Simulation summary

[r2SCAN+rVV10] MoHg7As6P6O [P1]: theoretical density = 7.24 g cm⁻³, energy relative to competing phases = 298 meV atom⁻¹, atomisation energy per atom = 2.50 eV atom⁻¹
[r2SCAN+rVV10] Mg5InAl9Te20 [P1]: theoretical density = 4.44 g cm⁻³, energy relative to competing phases = 6 meV atom⁻¹, atomisation energy per atom = 3.40 eV atom⁻¹
[r2SCAN+rVV10] WSeS [P-3m1]: theoretical density = 8.43 g cm⁻³, atomisation energy per atom = 5.48 eV atom⁻¹
[r2SCAN+D4] BSCl [P-3m1]: theoretical density = 2.59 g cm⁻³, energy relative to competing phases = 60 meV atom⁻¹
[DFT (r2SCAN)] NiCuZnAl [F-43m]: theoretical density = 7.35 g cm⁻³, energy relative to competing phases = 67 meV atom⁻¹, atomisation energy per atom = 3.73 eV atom⁻¹, electronic density of states at the Fermi level N(E_F) = 0.32 per eV per atom
[DFT (r2SCAN)] TaNi4Pb [P4/nmm]: theoretical density = 11.28 g cm⁻³, energy relative to competing phases = 36 meV atom⁻¹, atomisation energy per atom = 5.09 eV atom⁻¹, electronic density of states at the Fermi level N(E_F) = 0.34 per eV per atom
[DFT (r2SCAN)] EuLu6ZrMo12O48 [P1]: theoretical density = 3.92 g cm⁻³, energy relative to competing phases = 8 meV atom⁻¹, atomisation energy per atom = 6.17 eV atom⁻¹
[DFT (r2SCAN)] KYMgSeS2 [R3m]: theoretical density = 3.13 g cm⁻³, energy relative to competing phases = 33 meV atom⁻¹, atomisation energy per atom = 4.46 eV atom⁻¹
[DFT (r2SCAN)] MoGaGe [Pnma]: theoretical density = 8.24 g cm⁻³, atomisation energy per atom = 4.12 eV atom⁻¹, electronic density of states at the Fermi level N(E_F) = 0.527 per eV per atom
[DFT (r2SCAN)] Na4Pt7Ga6 [Im-3m]: theoretical density = 10.91 g cm⁻³, energy relative to competing phases = 60 meV atom⁻¹, atomisation energy per atom = 4.17 eV atom⁻¹, electronic density of states at the Fermi level N(E_F) = 0.19 per eV per atom
[DFT (r2SCAN)] Ruddlesden–Popper Sr3Ti2O7 [I4/mmm]: theoretical density = 5.05 g cm⁻³, energy relative to competing phases = -2 meV atom⁻¹, atomisation energy per atom = 6.28 eV atom⁻¹
[DFT (r2SCAN)] Li3BN2 (lithium boron nitride) [P2_1/c]: theoretical density = 1.78 g cm⁻³, energy relative to competing phases = -203 meV atom⁻¹, atomisation energy per atom = 4.38 eV atom⁻¹; vs experiment: density 1.737 g/cm³ (β, monoclinic, calculated from X-ray cell)
[r2SCAN+D4] Bi3Te2Se [P-3m1]: theoretical density = 7.89 g cm⁻³, energy relative to competing phases = 1 meV atom⁻¹, electronic density of states at the Fermi level N(E_F) = 0.04 per eV per atom
[DFT (r2SCAN)] Li7SrCo10Al12 [Amm2]: theoretical density = 3.87 g cm⁻³, energy relative to competing phases = 58 meV atom⁻¹, atomisation energy per atom = 3.78 eV atom⁻¹, electronic density of states at the Fermi level N(E_F) = 0.35 per eV per atom
[r2SCAN+rVV10] La2Se3 (lanthanum(III) selenide) [I-42d]: theoretical density = 6.14 g cm⁻³, energy relative to competing phases = 10 meV atom⁻¹, atomisation energy per atom = 5.66 eV atom⁻¹; vs experiment: La2Se3 (I-43d): density 6.32 g/cm³, cohesive energy 5.11 eV per atom (heats of formation)
[r2SCAN+rVV10] RbScO(CN2) [P4/nmm]: theoretical density = 2.91 g cm⁻³, energy relative to competing phases = 88 meV atom⁻¹, atomisation energy per atom = 5.73 eV atom⁻¹
[DFT (r2SCAN)] Sr8La4Cu3O6N6 [Immm]: theoretical density = 5.70 g cm⁻³, energy relative to competing phases = 33 meV atom⁻¹, atomisation energy per atom = 5.11 eV atom⁻¹, electronic density of states at the Fermi level N(E_F) = 0.12 per eV per atom
[DFT (r2SCAN)] LiCuZnTe2 [R3m]: theoretical density = 5.57 g cm⁻³, energy relative to competing phases = 62 meV atom⁻¹, atomisation energy per atom = 2.84 eV atom⁻¹
[DFT (r2SCAN)] Fr2Pd3Se4 [Fmmm]: theoretical density = 6.53 g cm⁻³, energy relative to competing phases = -89 meV atom⁻¹
[DFT (r2SCAN)] AcPdIn [Pnma]: theoretical density = 9.58 g cm⁻³, energy relative to competing phases = 13 meV atom⁻¹, atomisation energy per atom = 4.17 eV atom⁻¹, electronic density of states at the Fermi level N(E_F) = 0.46 per eV per atom
[r2SCAN+rVV10] Hf8ON2 [C2/m]: theoretical density = 13.40 g cm⁻³, energy relative to competing phases = 26 meV atom⁻¹, atomisation energy per atom = 7.30 eV atom⁻¹, electronic density of states at the Fermi level N(E_F) = 0.42 per eV per atom
[DFT (r2SCAN)] Rh2CoSi [Fm-3m]: theoretical density = 9.65 g cm⁻³, energy relative to competing phases = 91 meV atom⁻¹, atomisation energy per atom = 5.54 eV atom⁻¹, electronic density of states at the Fermi level N(E_F) = 0.48 per eV per atom
[r2SCAN+rVV10] MgGe30TcTe32 [Cm]: theoretical density = 6.15 g cm⁻³, atomisation energy per atom = 3.33 eV atom⁻¹, electronic density of states at the Fermi level N(E_F) = 0.00 per eV per atom
[DFT (r2SCAN)] Co3Zn4 [P-3m1]: theoretical density = 8.34 g cm⁻³, energy relative to competing phases = 95 meV atom⁻¹, atomisation energy per atom = 2.84 eV atom⁻¹, electronic density of states at the Fermi level N(E_F) = 0.37 per eV per atom
[DFT (r2SCAN)] KZr2Ir2Pt2AlAs2 [R-3m]: theoretical density = 9.91 g cm⁻³, energy relative to competing phases = 91 meV atom⁻¹, electronic density of states at the Fermi level N(E_F) = 0.29 per eV per atom
[r2SCAN+rVV10] TlYTe2 [R-3m]: theoretical density = 6.67 g cm⁻³, atomisation energy per atom = 4.17 eV atom⁻¹; vs experiment: density 6.49 g/cm³ (α-NaFeO2 type, X-ray density)
[DFT (r2SCAN)] Lu15RuW8O48 [P2]: theoretical density = 9.62 g cm⁻³, energy relative to competing phases = 32 meV atom⁻¹, atomisation energy per atom = 6.92 eV atom⁻¹
[DFT (r2SCAN)] Ti7Ru3Pt6N3 [Pm-3m]: theoretical density = 12.24 g cm⁻³, energy relative to competing phases = 37 meV atom⁻¹, atomisation energy per atom = 6.42 eV atom⁻¹, electronic density of states at the Fermi level N(E_F) = 0.25 per eV per atom
[r2SCAN+rVV10] InSnTe2 [R-3m]: theoretical density = 6.62 g cm⁻³, energy relative to competing phases = 40 meV atom⁻¹, atomisation energy per atom = 3.10 eV atom⁻¹, electronic density of states at the Fermi level N(E_F) = 0.43 per eV per atom
[DFT (r2SCAN)] La3AlTe6 [Cmc2_1]: theoretical density = 5.50 g cm⁻³, energy relative to competing phases = 17 meV atom⁻¹, atomisation energy per atom = 4.44 eV atom⁻¹
[DFT (r2SCAN)] In2TeSe [R3m]: theoretical density = 5.31 g cm⁻³, energy relative to competing phases = 20 meV atom⁻¹, atomisation energy per atom = 2.96 eV atom⁻¹
[DFT (r2SCAN)] KMgMnAs2 [I-4m2]: theoretical density = 3.58 g cm⁻³, energy relative to competing phases = 62 meV atom⁻¹, atomisation energy per atom = 2.95 eV atom⁻¹, electronic density of states at the Fermi level N(E_F) = 0.26 per eV per atom